DFT results

Re2W5O22 (space group P-1) by r2SCAN+U+rVV10 -> enthalpy of formation -2.00 eV/atom
Th2PbO5 (space group P4/nmm), N_O by the study of a defect (r2SCAN+rVV10, against HSE06's band edges) -> ΔHf of the defect at EF = E_VBM + Eg/2 in its most favorable growth limit 3.12 eV
BeBa3O4 (space group R-3c) by r2SCAN meta-GGA -> V/N 17.6 A^3/atom
ZnCu2Ni (100) surface (space group P4/mmm), without spin polarization by r2SCAN meta-GGA -> surface formation energy 1.92 J m-2
TiHf2KN4 (space group Pm) by DFT (PBEsol) -> V/N 12.4 A^3/atom
Ti8C2N3 (space group R-3m) by r2SCAN meta-GGA -> computed electronic band gap 0.00 eV
AlFe4Si3 (10-11) surface (space group R3) by r2SCAN meta-GGA -> surface formation energy 2.02 J m-2
IrY2O6 (space group P21/c) by HSE06 hybrid DFT -> computed direct band gap 1.85 eV
GaScO3 (space group R-3) by DFT (PBEsol) -> calculated density 5.10 g/cm³, E_compound − E_competing phases 50 meV atom⁻¹
bismuth sesquioxide (space group Pnma) by r2SCAN+D4 -> enthalpy of formation -1.29 eV/atom; vs lab value: Bi2O3 (P21/c): formation enthalpy = -1.189 eV/atom (291 K)
BeThO3 (space group Pm-3m) by HSE06 hybrid DFT -> computed direct band gap 4.02 eV, computed band gap including spin-orbit coupling 3.86 eV
MnGeO4 (space group P42/m) by r2SCAN meta-GGA -> ⟨γ⟩_Wulff 0.90 J m-2, dominant facet family's share of the equilibrium crystal shape (ECS) area 69 %, flatness of the minimum-surface-energy crystal shape 1, elongation of the Wulff shape 1.73, degree of sphericity of the equilibrium crystal habit 0.84, 5 nm particle formation energy -1.779 eV/atom
Ba4InAs3Te (space group Cmmm), (110) surface by the study of adsorption in HSE06 (starting from r2SCAN+rVV10's structures) -> oxygen adsorption energy calculated with the HSE06 hybrid functional 0.04 eV, sulfur adsorption energy calculated with the HSE06 hybrid functional -1.11 eV, difference in adsorption energies (O minus S) at the HSE06 level 1.15 eV
CdBeTe2 (space group P-4m2) by r2SCAN+rVV10 -> enthalpy of formation -0.43 eV/atom
Mn7Si2B6 (space group Pmmn), (001) surface by r2SCAN meta-GGA -> work function 4.22 eV
NbPt2 (space group Immm) by r2SCAN meta-GGA -> calculated density 16.90 g/cm³, E_compound − E_competing phases -46 meV atom⁻¹, cohesive energy (E_coh) 6.70 eV/atom, total DOS at the Fermi energy 0.53 per eV per atom
AlCu14Sc (space group P4/mmm) by r2SCAN meta-GGA -> enthalpy of formation -0.06 eV/atom
AlNi5Co2 (space group I4/mmm) by r2SCAN meta-GGA -> enthalpy of formation -0.19 eV/atom
LiMn4P3O12 (space group Pnma) by r2SCAN+U -> maximum local moment m_max 4.20 Bohr magnetons, μ0M 0.00 T, FM stabilisation energy against the most favourable competing order -14 meV per magnetic atom
Zr5Cs4O12 (0001) surface (space group P-3m1) by r2SCAN+rVV10 -> surface formation energy 0.34 J m-2
KRuIr3As4 (space group Pma2) by r2SCAN meta-GGA -> total magnetic moment per atom 0.00 μ_B/atom
V3NbO10 (space group P-4m2) by HSE06 hybrid DFT -> computed direct band gap 2.61 eV
RhNiEr3Si4 (space group P-6) by r2SCAN+rVV10 (remark: 4f moments left out) -> total magnetic moment per atom 0.00 μ_B/atom
AlMg3K24I32 (space group R3m) by r2SCAN+rVV10 -> calculated density 3.18 g/cm³, E_compound − E_competing phases 43 meV atom⁻¹, cohesive energy (E_coh) 2.83 eV/atom